First-principles data

crystal, symmetry, theory, logarithmic derivative of the magnetic moment with respect to volume, inverse volume compressibility [GPa]
Cr4TiSe8, P-3m1, DFT-r2SCAN, 0.66, 46.8
AgMnP2O7, P2_1/c, r2SCAN+U, 0.09, 75.8
Y12Co6Au, Im-3, DFT-r2SCAN, 3.69, 51.1
CaNi2Pt3, P6/mmm, DFT-r2SCAN, 5.69, 163